DFT results

With vdW-DF2, we obtain for Ga2Sr3O6 in I4/mmm a calculated energy band gap of 1.15 eV.
Calculations on a (11-20) slab of MnBaP2S8 in P-3 (slab thickness = 8.7 Å) with r²SCAN yield a VBM depth below vacuum of 5.93 eV.
Calculations on Lu_Ca in Ga2Ca2O5 in Ima2 (12.5% Lu doping) with r²SCAN yield a lattice constant a of 14.68 Å, a lattice constant b of 5.572 Å, a length of lattice vector c of 5.364 Å, a mean distance between the dopant and its 7 nearest neighbours of 2.338 Å and a relative change in volume per atom of 0.937 %.
With AM05, we obtain for Cu_Ni in Al3Ni2Sc in P63/mmc (1 of 16 replaced) an average DOS within approximately ±0.4 eV of the Fermi level of 0.439 states/eV per atom.
Calculations on Pd2FeO6 in P-31m with rVV10 (remark: doubtful; without LO-TO splitting) yield a highest optical phonon frequency at Γ of 531 cm^-1.
Calculations on the (11-20) surface of CoNiCu2 in P3m1 (5.0 Å film) with HSE yield a calculated energy band gap of 0.00 eV.
With HSE, we obtain for neutral Vac_Ba in BaTeSe2 in C2/c (32-atom host supercell) a calculated largest gap near EF of 0.850 eV and a calculated HOMO-LUMO energy gap ΔEHL of 0.000 eV.
With PET-OMAD-S (machine-learned potential), we obtain for BiSnAu2 in P-6m2 a lowest optical phonon frequency at Γ (imaginary shown as negative) of 55.12 cm^-1.
Calculations on Sr_Ca in MoCa2O5 in C2 (1 of 8 replaced) with HSE yield a lattice constant a of 10.50 Å, a lattice constant b of 4.403 Å, a length of lattice vector c of 6.441 Å, a mean distance between the dopant and its 6 nearest neighbours of 2.487 Å and a relative change in volume per atom of 1.801 %.
Calculations on a (010) slab of PdRu6Nb5 in Immm (slab thickness = 10.1 Å) with HSE yield an average DOS within approximately ±0.2 eV of the Fermi level of 0.409 states/eV per atom.
With MACE-MPA-0 (machine-learned potential), we obtain for the (100) surface of USbSe in P4/nmm (8.2 Å film) a specific surface energy of 0.70 J/m2.
With v2-sregTM, we obtain for a neutral Sn-on-Ru antisite in Ti3Ru2Sn3 in P-62m (24-atom cell) an average DOS within approximately ±0.4 eV of the Fermi level of 0.650 states/eV per atom.